With r2SCAN on rescaled PBEsol geometries, we obtain for an isolated 3.96 nm thick (0001) slab of Co (cobalt metal) (P63/mmc) (20 atomic layers, 300 K, current along [11-20]) (remark: not checked against measurements) a ballistic conductance per width of 53.5 G₀/nm, a ballistic conductance per cross-sectional area of 1.04 ×10¹⁵ S/m², a ratio to the bulk's ballistic conductance per area of 0.977, a ratio to the bulk's conductivity (at the same constant relaxation time) of 1.01 and a share of the ballistic conductance in the majority spin channel of 53 %. Calculations on a gain peak (mostly the up-and-down vibration of H bonded to three Mo) in the infrared difference spectrum (after less before, reacting groups only, field normal to the surface, 20 cm-1 line width) of the step H2O → OH* + H* (H2O dissociates at a bond to H) on half a monolayer of O in threefold-hollow sites on Mo(110), 2×1 (1.1 nm² cell) with r2SCAN+rVV10 (remark: not checked against measurements; the product may have lower forms) yield an infrared intensity gained (per cell, as that of one line of the same height) of 2.4 km/mol. With r²SCAN, we obtain for an O atom (bonded to 2 Ga and 2 Zn; to 1 Ga and 2 Zn without the defect; 2.54 Å from the defect) at interstitial H (charge -1; as H on metal; nearest metals Ga at 1.6 Å, Zn at 2.5 Å, Zn at 3.0 Å, Zn at 3.1 Å and Zn at 3.2 Å) in amorphous Ga-Zn oxide (Ga:Zn = 2:1) (remark: not checked against measurements; a learned potential made the glass; usually not the lowest form at this charge; without the cell's charged background, about 0.2 eV higher per unit of positive charge; with the core hole its sign may differ) an initial-state O 1s binding-energy shift (relative to its element's mean in the defect-free film) of -0.31 eV and an initial-state O 1s binding-energy shift (relative to the same atom without the defect) of 0.22 eV. Calculations on the aqueous cleavage of the Si-N bond of SiCl(OH)2-NHSiH3 (a cluster model of nitride with leftover Cl) by two HF (3 further explicit waters, etchant at 1 mol/L, its parts already together, associative path) with ωB97M-V/SMD//B3LYP-D4 (remark: this method missed its lab check) yield a Gibbs energy of the product complex relative to the separated reactants (25 °C) of -71.9 kJ/mol. With HSE, we obtain for Mg on Si's site next to interstitial C in 4H-SiC (P63mc) (in its lowest form at each charge) (remark: not checked against measurements) a transition level above the valence band top at a hydrostatic volume change of -1.5% (0/-1) of 1.851 eV, a transition level above the valence band top at a hydrostatic volume change of +1.5% (0/-1) of 1.835 eV, a transition level above the valence band top at +2% biaxial strain in the (001) plane (0/-1) of 1.654 eV, a transition level above the valence band top at -1% strain under uniaxial stress along [100] in the most favourable orientation (0/-1) of 1.793 eV and a transition level above the valence band top at +1% strain under uniaxial stress along [100] in the most favourable orientation (0/-1) of 1.759 eV. With HSE, we obtain for an O vacancy with added F near the interface of SiO2 on the polar faces of 4H-SiC (5.0 Å into the amorphous SiO2 from interface 1, the Si face, (0001), of 4H-SiC against SiO2) (remark: one site in one model; shallow levels aren't counted) a stable charge with the Fermi level at the VBM of 4H-SiC of 1 e and a stable charge with the Fermi level at the CBM of 4H-SiC of -1 e. With LAK with a full core hole on r2SCAN geometries, we obtain for an O atom (neighbours In at 2.04 Å (which has 5 O), In at 2.05 Å (6 O), In at 2.16 Å (5 O)) in amorphous indium gallium oxide with an atomic In:Ga ratio of 1:1 (defect-free, quenched sample 6, 1 eV broadening, energy scale calibrated to ZnO's measured peak) (remark: such values missed their lab check; a learned potential made the glass) an onset of the O K-edge absorption (where the cross-section reaches 0.25 Mb) of 531.30 eV, a centroid of the O K-edge absorption (over 528 to 548 eV) of 538.63 eV, a peak energy of the O K-edge absorption (1st of 5 peaks) of 532.9 eV, a peak energy of the O K-edge absorption (2nd of 5 peaks) of 535.0 eV, a peak energy of the O K-edge absorption (3rd of 5 peaks) of 537.0 eV and a peak energy of the O K-edge absorption (4th of 5 peaks) of 540.5 eV. Calculations on an O_i center in zinc-blende gallium monoarsenide (F-43m) (charge -2, Td symmetry, local vibrational mode: the only one, 3-fold degenerate) with PBEsol at r2SCAN's lattice yield a harmonic wavenumber (64-site cell, one k-point) of 387 cm-1.